Calculated properties

formula	space group	theory	result	observed
orthorhombic CsNiPdF5	Imma, orthorhombic	r2SCAN+U	density 5.07 g/cm^3; formation energy with respect to competing phases -1 meV atom⁻¹	-
cubic TiO	Pm-3m, cubic	r2SCAN+U	largest local moment 0.59 μB; volume magnetization μ_0M 0.10 T; absolute spin polarisation at the Fermi level 1 %; energetic preference for ferromagnetism over the lowest-lying alternative ordering -5 meV per magnetic atom	-
monoclinic Ag4Cr5S10	C2/m, monoclinic	r2SCAN+rVV10	largest local moment 2.63 μB; volume magnetization μ_0M 0.26 T; absolute spin polarisation at the Fermi level 99 %; energetic preference for ferromagnetism over the lowest-lying alternative ordering -5 meV per magnetic atom	-
orthorhombic LiReO4	Cmcm, orthorhombic	optB86b-vdW	density 5.36 g/cm^3; formation energy with respect to competing phases 5 meV atom⁻¹	LiReO4 (P-1): density 4.81 g/cm³
rhombohedral Cu6NiS7	R3, rhombohedral	r2SCAN	average volume per atom 17.1 Å3/atom	-
cubic perovskite RbPbF3	Pm-3m	r2SCAN with spin-orbit coupling	r2SCAN spin splitting at the valence band maximum 0.000 meV; Rashba spin-orbit coupling strength at the top of the valence band in r2SCAN 0.00 eV Å; conduction-band-edge spin splitting calculated with r²SCAN 0.000 meV; α_R (CBM, r2SCAN) 0.00 eV Å; valley splitting energy at the top of the valence band with the r2SCAN meta-GGA 0.000 meV	-
Zn2SiSe4	I-42m	r2SCANh	heat of formation -0.74 eV per atom	-
orthorhombic HfNi2CuBe2	Cmmm, orthorhombic	r2SCAN	magnetic moment 0.00 μB per atom	-